MACE-MPA-0 (machine-learned potential) predicts that the (110) surface of TiMnIrZn [F-43m] (4.2 Å film) has a specific surface energy of 1.67 J/m^2.
HISS predicts that the (110) surface of AgCuAu2Sn2 [Cmme] (10.6 Å film) (remark: doubtful: it includes the strain energy of another functional's geometry) has a specific surface energy of 0.67 J/m^2.
PBEsol predicts that the (001) facet of tetragonal IrCo [I4₁/amd] (d_slab = 7.4 Å) has a specific surface energy of 3.40 J/m^2.
HSE06 gives the (112̄0) facet of hexagonal CsVCl₃ (d_slab = 10.8 Å) (remark: not the ground state) a specific surface energy of 0.16 J/m^2.
HISS predicts that the (001) facet of NaCl-type ThN (d_slab = 10.2 Å) (remark: doubtful: it includes the strain energy of another functional's geometry) has a specific surface energy of 1.25 J/m^2.
r2SCAN predicts that the (112̄0) facet of trigonal TaWN₂ [P3m1] (d_slab = 7.5 Å) (remark: doubtful: the cells may differ in a second way, such as a distortion that only some of them made, so their differences needn't come from the stated change) has a specific surface energy of 1.29 J/m^2.
r2SCAN predicts that the (101̄0) facet of hexagonal Sc₂RuAl₃ [P6₃/mmc] (d_slab = 9.1 Å) has a specific surface energy of 1.50 J/m^2.
HSE06 gives the (001) facet of tetragonal RuRh₂ [I4/mmm] (d_slab = 17.0 Å) (remark: doubtful: it includes the strain energy of another functional's geometry) a specific surface energy of 2.55 J/m^2.
MACE-MPA-0 (machine-learned potential) predicts that the (100) facet of monoclinic Rh₆CoPt₂ [C2/m] (d_slab = 5.4 Å) has a specific surface energy of 2.34 J/m^2.
AM05 gives the (100) facet of tetragonal PtSi [I4/mcm] (d_slab = 8.2 Å) (remark: doubtful: it includes the strain energy of another functional's geometry) a specific surface energy of 1.31 J/m^2.
HSE06 gives the (101̄0) facet of trigonal Rh₂NiZn₃ [P3̄m1] (d_slab = 3.6 Å) (remark: doubtful: it includes the strain energy of another functional's geometry) a specific surface energy of 1.95 J/m^2.
BLYP gives the (101) surface of Ir5InAl4 [P4/mmm] (8.8 Å film) (remark: doubtful: it includes the strain energy of another functional's geometry) a specific surface energy of 1.92 J/m^2.
PBEsol gives the (110) facet of tetragonal Rh₃PtAl₄ [P4/mmm] (d_slab = 4.1 Å) a specific surface energy of 2.05 J/m^2.
r2SCAN+rVV10 gives the (010) facet of orthorhombic Ti₃Ir₂NiIn₂Al [Amm2] (d_slab = 12.6 Å) a specific surface energy of 2.18 J/m^2.
PBEsol+D3(BJ) gives the (112̄0) facet of rhombohedral CaZnSbH [R3m] (d_slab = 8.6 Å) (remark: doubtful: it includes the strain energy of another functional's geometry) a specific surface energy of 0.80 J/m^2.
r2SCAN gives the (112̄0) facet of rhombohedral ordered MgSe₀.₅Te₀.₅ [R3m] (d_slab = 19.7 Å) a specific surface energy of 0.39 J/m^2.
PET-OMat-S (machine-learned potential) gives the (110) facet of tetragonal GaGe₂Sb [I4̄2d] (d_slab = 10.4 Å) a specific surface energy of 0.61 J/m^2.
r2SCAN+D3(BJ) gives the (110) surface of Rh2CuAl [Fm-3m] (10.4 Å film) a specific surface energy of 2.57 J/m^2.
r2SCAN+SOC predicts that the (11-20) surface of CdInAsS [R3m] (12.7 Å film) (remark: doubtful: it includes the strain energy of another functional's geometry) has a specific surface energy of 0.49 J/m^2.
r2SCAN predicts that the (110) facet of tetragonal CrNi₅Zn₄ [P4/mmm] (d_slab = 3.6 Å) has a specific surface energy of 2.01 J/m^2.
LDA gives the (100) facet of tetragonal Cd₄ZnS₄Te [I4̄m2] (d_slab = 4.1 Å) (remark: doubtful: it includes the strain energy of another functional's geometry) a specific surface energy of 0.40 J/m^2.
r2SCAN+rVV10 gives the (11-20) surface of NaGeBiTe3 [P3m1] (10.8 Å film) (remark: doubtful: it includes the strain energy of another functional's geometry) a specific surface energy of 0.48 J/m^2.
HISS gives the (101̄0) facet of hexagonal Zr₆PdTe₂ [P6̄2m] (d_slab = 20.0 Å) (remark: doubtful: it includes the strain energy of another functional's geometry) a specific surface energy of 1.48 J/m^2.
PET-OMat-S (machine-learned potential) gives the (001) facet of monoclinic RbSmC₂O₆ [C2/c] (d_slab = 10.0 Å) a specific surface energy of 0.29 J/m^2.